Simulation summary

Lu2Ba3O6(101) surface in I4/mmm, 12.6 Å film | EV93 | calculated band gap: 2.18 eV
Y3Sc5N8 in Pm | PBEsol | calculated gap between filled and empty levels: 0.000 eV
AgTi7C8 in P4/mmm, far pair | GFN1-xTB (tight binding) | interaction energy of the pair (negative for attraction): 0.097 eV
Pt2SnTaSe8 in Pm, neutral V_Se center (site 5 of 8), 24-atom cell | r²SCAN+D3(BJ) | density of states within about 0.4 eV of the Fermi level: 0.261 states/eV per atom
WSc(101) surface in P4/nmm, 11.8 Å film | SG4 | work function: 3.88 eV
chalcopyrite-type ZnSiP2, Co_Zn center, 1 in 8 | AM05 (remark: doubtful: it includes the strain energy of another functional's geometry) | substitution energy: 1.14 eV
SnSi7Ge8 in Pmm2, neutral V_Si center (site 1 of 5), 32-atom cell, from the pure elements | HSE06 (remark: doubtful: it includes the strain energy of another functional's geometry) | formation energy: 2.08 eV
NiRh2Ru7 in P3m1, Pt_Rh center (next to 6 Rh and 6 Ru), 25% Pt | PBEsol | density of states within about 0.4 eV of the Fermi level: 1.031 states/eV per atom